DFT results

| formula | symmetry | system | theory | remark | A_iso(⁶⁹Ga) [MHz] | anisotropic part (A∥ − a_iso)/2 of the ⁶⁹Ga hyperfine interaction [MHz] |
|---|---|---|---|---|---|---|
| wurtzite GaN | #186 | Fe(Ga)-Mg(Ga) complex, charge 0, spin 2, about Cs symmetry, nucleus: Ga with 4 N at 1.93 to 1.96 Å, 3.2 Å from the atom with the most spin, mean of 2 alike | PBEsol on HSE06 geometries | the isotropic part lacks core polarization | 17.9 | 2.76 |
| zinc-blende GaAs | F-43m | C on As's site next to a vacancy of As, charge +1, spin 1/2, about Cs symmetry, nucleus: Ga with 1 C at 1.98 Å and 2 As at 2.46 Å, 4.74 Å from the atom with the most spin | r²SCAN on HSE06 geometries | this charge is never the stable one; the isotropic part lacks core polarization; in a test radical the isotropic part was over 25% off the all-electron value | 31.7 | 3.36 |